DFT results

Cs5InCl6 [C2/m] | r2SCAN+rVV10 | electric field gradient Vzz at In 0.196 ×10²¹ V/m² | η of the EFG at In 0.52 | abs(CQ) for In 3.65 MHz | In NQR frequency ν_NQR (highest line) 0.595 MHz
Zr2CSe [R-3m] | DFT-r2SCAN | electric field gradient Vzz at Zr 2.53 ×10²¹ V/m² | η of the EFG at Zr 0.00 | abs(CQ) for Zr 10.7 MHz | Zr NQR frequency ν_NQR (highest line) 3.22 MHz | electric field gradient Vzz at C 0.25 ×10²¹ V/m² | η of the EFG at C 0.00
PuCs2Se3 [C2/c] | r2SCAN+rVV10 | electric field gradient Vzz at Cs 6.32 ×10²¹ V/m² | η of the EFG at Cs 0.28 | abs(CQ) for Cs 0.525 MHz | Cs NQR frequency ν_NQR (highest line) 0.112 MHz
PaCuCsTe3 [Cmcm] | r2SCAN+rVV10 | electric field gradient Vzz at Cs 3.79 ×10²¹ V/m² | η of the EFG at Cs 0.90 | abs(CQ) for Cs 0.314 MHz | Cs NQR frequency ν_NQR (highest line) 0.062 MHz | electric field gradient Vzz at Cu -0.44 ×10²¹ V/m² | η of the EFG at Cu 0.46
RuMo [Cmmm] | DFT-r2SCAN | electric field gradient Vzz at Mo 2.42 ×10²¹ V/m² | η of the EFG at Mo 0.97 | abs(CQ) for Mo 1.29 MHz | Mo NQR frequency ν_NQR (highest line) 0.341 MHz | electric field gradient Vzz at Ru 3.10 ×10²¹ V/m² | η of the EFG at Ru 0.49
MoGdN3 [C2/c] | DFT-r2SCAN | electric field gradient Vzz at Mo 6.77 ×10²¹ V/m² | η of the EFG at Mo 0.48 | abs(CQ) for Mo 3.60 MHz | Mo NQR frequency ν_NQR (highest line) 1.04 MHz
Zn2Ag4Mg [I4/mmm] | DFT-r2SCAN | electric field gradient Vzz at Zn -1.23 ×10²¹ V/m² | η of the EFG at Zn 0.00 | abs(CQ) for Zn 3.63 MHz | Zn NQR frequency ν_NQR (highest line) 1.09 MHz
InPd2Mg3 [P4/mmm] | DFT-r2SCAN | electric field gradient Vzz at Pd 3.34 ×10²¹ V/m² | η of the EFG at Pd 0.00 | abs(CQ) for Pd 53.3 MHz | Pd NQR frequency ν_NQR (highest line) 16.0 MHz | electric field gradient Vzz at In -0.92 ×10²¹ V/m² | η of the EFG at In 0.00
Pd5Sc6Ge [P2/m] | DFT-r2SCAN | electric field gradient Vzz at Ge 0.68 ×10²¹ V/m² | η of the EFG at Ge 0.41 | abs(CQ) for Ge 3.20 MHz | Ge NQR frequency ν_NQR (highest line) 0.527 MHz
Nb2CAs MAX phase [P63/mmc] | DFT-r2SCAN | electric field gradient Vzz at As -4.58 ×10²¹ V/m² | η of the EFG at As 0.00 | abs(CQ) for As 34.4 MHz | As NQR frequency ν_NQR (highest line) 17.2 MHz
In2RhCa3 [C2/c] | DFT-r2SCAN | electric field gradient Vzz at Rh 11.9 ×10²¹ V/m² | η of the EFG at Rh 0.74 | electric field gradient Vzz at In 14.2 ×10²¹ V/m² | η of the EFG at In 0.16 | abs(CQ) for In 265 MHz | In NQR frequency ν_NQR (highest line) 44.0 MHz
Sc5Hf2Zr4 [C2/m] | DFT-r2SCAN | electric field gradient Vzz at Hf 13.6 ×10²¹ V/m² | η of the EFG at Hf 0.71 | abs(CQ) for Hf 1110 MHz | Hf NQR frequency ν_NQR (highest line) 225 MHz
Y3Ni6Si2 [Im-3m] | DFT-r2SCAN | electric field gradient Vzz at Si -0.48 ×10²¹ V/m² | η of the EFG at Si 0.00
ThK2Br2Cl4 [I4/mmm] | r2SCAN+rVV10 | electric field gradient Vzz at K 0.28 ×10²¹ V/m² | η of the EFG at K 0.00 | abs(CQ) for K 0.406 MHz | K NQR frequency ν_NQR (highest line) 0.203 MHz | electric field gradient Vzz at Th 16.1 ×10²¹ V/m² | η of the EFG at Th 0.00
Pu2ClF4 [R-3m] | r2SCAN+U | electric field gradient Vzz at Cl 0.65 ×10²¹ V/m² | η of the EFG at Cl 0.23 | abs(CQ) for Cl 1.28 MHz | Cl NQR frequency ν_NQR (highest line) 0.646 MHz
CuCo2La3 [P2_1/c] | DFT-r2SCAN | electric field gradient Vzz at Cu -7.90 ×10²¹ V/m² | η of the EFG at Cu 0.34 | abs(CQ) for Cu 42.0 MHz | Cu NQR frequency ν_NQR (highest line) 21.4 MHz